Computed values

Rb2Li2PuO4 (No. 12)
functional: r²SCAN
m_e*: 28.00 mₑ

TlGeF5 (No. 15)
functional: r²SCAN
m_e*: 0.64 mₑ

C15H17N3O3S (No. 2)
functional: r²SCAN+rVV10
m_e*: 13.00 mₑ

CsRb3H4 (No. 139)
functional: r²SCAN+rVV10
m_e*: 0.50 mₑ